We ran r²SCAN+U and HSE06 on CaNiCoF6 in P42nm and found that its static dielectric constant ε_0 is 6.0. When conduction electrons in Ge2SiS6 in Ibam is calculated with HSE06+SOC, the S at carrier concentration 1e+18 cm⁻³ and T = 600 K is -645 μV/K, the S at carrier concentration 1e+19 cm⁻³ and T = 600 K is -447 μV/K, the S at carrier concentration 1e+20 cm⁻³ and T = 600 K is -253 μV/K and the S at carrier concentration 1e+21 cm⁻³ and T = 600 K is -89 μV/K. We ran r²SCAN on Li2O2 in P-6m2 (remark: signs depend on the cell's orientation) and found that its d22 coefficient for second-harmonic generation is -1.34 pm/V. We ran PBEsol+U on V5CuO12 in C2 (remark: signs depend on the cell's orientation) and found that its piezoelectric coefficient d34 is -12.2 pC/N and its piezoelectric coefficient d36 is 0.8 pC/N.